DFT results

When orthorhombic K2Li4BiSb in Pmm2 is calculated with r2SCAN+rVV10 shifted to the HSE06 gap, the static refractive index n(0) is 2.61, the ε_inf is 6.82, the refractive index n (λ = 589 nm) is 3.21, the optical anisotropy Δn in the long-wavelength limit is 0.015, the Δn(589 nm) is 0.427 and the direct-transition absorption onset at α = 1 × 10⁴ cm⁻¹ is 1.71 eV.
When NaLaRu2O8 in P1 is calculated with r2SCAN shifted to the HSE06 gap, the static refractive index n(0) is 2.34, the ε_inf is 5.50, the refractive index n (λ = 589 nm) is 2.58, the optical anisotropy Δn in the long-wavelength limit is 0.111, the Δn(589 nm) is 0.182 and the direct-transition absorption onset at α = 1 × 10⁴ cm⁻¹ is 2.46 eV.
When Rb3NaIr2O8 in C2/m is calculated with r2SCAN shifted to the HSE06 gap, the static refractive index n(0) is 1.98, the ε_inf is 3.90, the refractive index n (λ = 589 nm) is 2.18, the optical anisotropy Δn in the long-wavelength limit is 0.236, the Δn(589 nm) is 0.698 and the direct-transition absorption onset at α = 1 × 10⁴ cm⁻¹ is 1.91 eV.
When monoclinic Ca11Mn2N10 in Cm is calculated with r2SCAN shifted to the HSE06 gap, the static refractive index n(0) is 2.29, the ε_inf is 5.26, the refractive index n (λ = 589 nm) is 2.33, the optical anisotropy Δn in the long-wavelength limit is 0.164, the Δn(589 nm) is 0.117 and the direct-transition absorption onset at α = 1 × 10⁴ cm⁻¹ is 1.54 eV.
When trigonal Ca2In2S5 in P-3m1 is calculated with r2SCAN+rVV10 shifted to the HSE06 gap, the static refractive index n(0) is 2.26, the ε_inf is 5.11, the refractive index n (λ = 589 nm) is 2.40, the optical anisotropy Δn in the long-wavelength limit is 0.090, the Δn(589 nm) is 0.190 and the direct-transition absorption onset at α = 1 × 10⁴ cm⁻¹ is 2.25 eV.
We ran r2SCAN+rVV10 shifted to the HSE06 gap on CsTl2AcCl6 in R3 and found that its static refractive index n(0) is 1.78, its ε_inf is 3.16, its refractive index n (λ = 589 nm) is 1.82, its optical anisotropy Δn in the long-wavelength limit is 0.020, its Δn(589 nm) is 0.022 and its ν_d is 29.
When monoclinic PuH2CP2O6 in C2/m is calculated with r2SCAN shifted to the HSE06 gap, the static refractive index n(0) is 1.82, the ε_inf is 3.31, the refractive index n (λ = 589 nm) is 1.86, the optical anisotropy Δn in the long-wavelength limit is 0.090, the Δn(589 nm) is 0.107 and the ν_d is 22.
When tetragonal BiCu2InSe4 in I-42m is calculated with r2SCAN+rVV10 shifted to the HSE06 gap, the static refractive index n(0) is 3.13, the ε_inf is 9.77, the refractive index n (λ = 589 nm) is 4.04, the optical anisotropy Δn in the long-wavelength limit is 0.114, the Δn(589 nm) is 0.212 and the direct-transition absorption onset at α = 1 × 10⁴ cm⁻¹ is 1.66 eV.